DFT results

We ran PBE0-D3(BJ)//ωB97X-D3(BJ) on the gas-phase dissociative ionization e⁻ + HfI(NMe2)3 → HfI(NMe2)2⁺ + NMe2 + 2 e⁻ (remark: not checked against measurements) and found that its thermochemical threshold at 0 K is 10.04 eV.

When the cell's unreacted Si-H bonds (6, held in place) around the step Si-H* + SiMe3Cl → Si-SiMe3* + HCl on H–Si(100)(2×1) with one Si–H bond per dimer atom (cell area 1.2 nm²) is calculated with PBEsol Born charges (remark: not checked against measurements; the product may have lower forms; rough, from few k-points), the total infrared stretching intensity after the reaction step, polarised perpendicular to the surface is 68 km/mol.

When a C atom (in C2H7AlN; bonded to 2 H, C and Al) of the adsorbed product of the step O-AlEt2* + NH3 → O-AlEt(NH2)* + C2H6 (earlier: AlEt3 monomer binds at O-H and loses Et as C2H6) on (101) surface of α-cristobalite SiO2 with a single-silanol density of 4.9 nm⁻² (adsorbed at an areal density of 0.61/nm²) is calculated with PBEsol ΔSCF on r²SCAN+rVV10 geometries (remark: not checked against measurements; the product may have lower forms), the C 1s chemical shift referenced to C attached to 2 H, C and Al in triethylaluminum (TEA) vapor is -0.37 eV.

When the reaction [C5HF6O2]* + HfCp(NMe2)3 → NMe2* + [C5HF6O2]Hf(C5H5)(NMe2)2* (HfCp(NMe2)3 = (cyclopentadienyl)tris(dimethylamido)hafnium) at a full inhibitor layer of hexafluoroacetylacetone (enol) (bound by Hhfac → C5HO2F6* + ½ H2; 2.5 per nm²) on bare Ru(0001) (1.57 nm² cell) is calculated with optB88-vdW//r²SCAN+rVV10 (remark: not checked against measurements; from a constrained structure, not a true saddle), the apparent activation energy relative to the separated reactants is 2.92 eV and the activation energy E_a referenced to the adsorbed state is 3.97 eV.

When one Cl2 molecule in hydrogenated amorphous silicon carbonitride (SiCN:H) with 21% H (modelled as Si46N32C26H28) (at one cell's lowest site, centred 2.22 Å from the nearest atom of the undisturbed glass, closest contact Cl to H 2.02 Å) is calculated with r²SCAN on r²SCAN+rVV10 geometries (remark: not checked against measurements; the glass is a bond-switching model; for the intact gas, which may also react with the glass; the gas is partly an ion, which semilocal DFT favours), the solution energy (relative to the free gas, negative if bound) is 0.19 eV.

When migration of the I interstitial in iridium (Ir) (space group Fm-3m) (path through substitutional I formed by Ir kick-out, HI/H2 atmosphere with 1 bar of each gas, ideal dilute behaviour assumed, compound formation excluded) is calculated with PBEsol + harmonic transition-state theory on rescaled r²SCAN geometries and vibrations (remark: not checked against measurements; the small cell strains the interstitial, raising its energy; the small cell strains the saddle, raising its energy), the log10 permeability in atoms/(m·s) at 100 °C is -179.0, the log10 permeability in atoms/(m·s) at 400 °C is -91.7 and the log10 permeability in atoms/(m·s) at 800 °C is -51.1.

When the gas-phase abstraction Ti(N(CH3)2)4 + H → Ti(CH3NCH2)(N(CH3)2)3 + H2 is calculated with transition-state theory with Eckart tunneling on r²SCAN-D4//ωB97X-D3(BJ) (remark: not checked against measurements), the log10 of the high-pressure-limit rate constant (cm³ molecule⁻¹ s⁻¹) at 100 °C is -8.7, the log10 of the high-pressure-limit rate constant (cm³ molecule⁻¹ s⁻¹) at 200 °C is -8.8, the log10 of the high-pressure-limit rate constant (cm³ molecule⁻¹ s⁻¹) at 300 °C is -8.9 and the log10 of the high-pressure-limit rate constant (cm³ molecule⁻¹ s⁻¹) at 400 °C is -8.9.

We ran ωB97X-D3(BJ) on gaseous CaMe2 (name: dimethylcalcium) and found that its energy of zero-point vibrations is 1.780 eV.

We ran r²SCAN+rVV10 on Hf(NMe2)4 adsorbed on amorphous HfO2 with 6.7 F per nm² (undissociated, 0.84 molecules/nm²) (remark: one small patch, and a learned potential made the glass; the surface is metastable, as it has a lower form) and found that its min. d(N–Hf), adsorbate N to surface Hf is 2.38 Å, its min. d(Hf–F), adsorbate Hf to surface F is 2.24 Å, its largest Δr(Hf–N) upon adsorption is 0.144 Å and its largest Δr(C–N) upon adsorption is 0.033 Å.

We ran DFT-r2SCAN on the complex formed by O replacing N and O replacing N in aluminum nitride (AlN) (ground-state structure at each charge state q) (remark: not checked against measurements) and found that its relaxation volume in charge state -2 with the Fermi level at the valence band maximum is 10.1 Å³, its relaxation volume (charge state -2, electron reservoir at the CBM) is -3.4 Å³, its dE_f/dε_∥ ((001) biaxial strain, tension positive, charge state -2, E_F = E_VBM) is -427 meV/% and its strain sensitivity of the charged-state formation energy at the VBM, q = -2, uniaxial tensile stress along [100], signed per unit tensile strain is -152 meV/%.

We ran DFT-r2SCAN on a 180° ferroelectric domain wall lying in the (11-20) plane of wurtzite ZnS (armchair inversion domain boundary, +4% biaxial strain perpendicular to the c axis) (remark: not checked against measurements) and found that its σ_DW is 126.1 mJ/m², its E_a for one-step motion of the whole domain wall, per unit area is 106.2 mJ/m² and its polarization difference across the domain wall is 116.1 μC/cm2.

When the reaction SiH3Cl(g) → SiH2Cl* + H* (dissociative adsorption; SiH2Cl goes to the Ge atom and H to the Si atom) at the two atoms of one dimer (bare Si and bare Ge) on otherwise H-covered Si(001)-2×1 (2.36 nm² cell) is calculated with HSE06-D3(BJ)//r²SCAN+rVV10 (remark: not checked against measurements), the reactant adsorption energy (negative if bound) is -0.57 eV and the energy change on going from the separated reactants to the product is -2.29 eV.